formula, method, remark, result
a-Zr22.7Hf5.7Si5O66.7, r2SCAN+rVV10, a learned potential made the glass, density ρ 5.590 g/cm^3; E 126 GPa; mean cation coordination number 6.02; avg. bond length 2.078 Å; ΔE_f -3.55 eV per atom
a-Ge27.8Ba8.3O63.9, r2SCAN with HSE06's shift, a learned potential made the glass, calculated Tauc band gap 4.37 eV; refractive index (633 nm) 1.757
"amorphous germanium-tellurium-selenium (20 at.% Ge, 68 at.% Te and 12 at.% Se)", r2SCAN with HSE06's shift, "a learned potential made the glass; this method failed a lab check: Tauc gap, between like materials", calculated Tauc band gap 0.768 eV
"amorphous germanium-arsenic-tellurium-sulfur (41 at.% Ge, 13 at.% As, 25 at.% Te and 21 at.% S)", r2SCAN with HSE06's shift, "a learned potential made the glass; this method failed a lab check: Tauc gap, between like materials", calculated Tauc band gap 0.603 eV